zinc-blende GaP (F-43m), -1% biaxial strain in the (001) plane / GW (G0W0@PBEsol) / computed energy gap 1.94 eV [experiment: unstrained GaP (zinc blende, F-43m): band gap = 2.26 eV (indirect)]